DFT results

transition-state theory on ωB97M-V//r2SCAN+rVV10 predicts that the reaction O-H* + HfI4 → O-HfI3* + HI at a full inhibitor layer of bis(dimethylamino)dimethylsilane (bound by SiMe2(NMe2)2 + H* → SiC4H12N* + C2H7N; 1.7 per nm²), less one molecule per cell, on amorphous HfO2 with 6.7 OH per nm² (1.19 nm² cell, gas at 10 Pa) (remark: not checked against measurements; from a constrained structure, not a true saddle; one patch of a glass that a learned potential made; other bonds change too; the top may be a constrained point on the way into the layer; with estimated vibrations) has a log10 of the reverse rate constant in s⁻¹ (250 °C) of 2.0.

transition-state theory on r2SCAN+rVV10 predicts that the reaction [C6H6N]* + GaMe3 → Me* + [C6H6N]GaMe2 (GaMe3 = trimethylgallium) at a full inhibitor layer of aniline (bound by aniline → C6H6N* + ½ H2; 4.5 per nm²) on clean TiN(100) (1.78 nm² cell, gas at 10 Pa) (remark: not checked against measurements; a higher saddle may lie on the way; from a constrained structure, not a true saddle; with estimated vibrations) has a log10 of the prefactor of the reaction from the adsorbed state in s⁻¹ (250 °C) of 10.0 and a log10 of the rate constant of the reaction from the adsorbed state in s⁻¹ (250 °C) of -12.5.

ωB97M-V//r2SCAN+rVV10 predicts that the reaction O-H* + Ru(PhEt)(Et-chd) → O-Ru(PhEt)(Et-chd·H)* (Ru(PhEt)(Et-chd) = (1-ethyl-1,4-cyclohexadiene)(ethylbenzene)ruthenium) on hydroxylated α-cristobalite SiO2(101) (4.9 single silanols/nm²) (1.63 nm² cell) (remark: not checked against measurements) has a reaction energy (from the separated reactants to the adsorbed products) of -0.63 eV.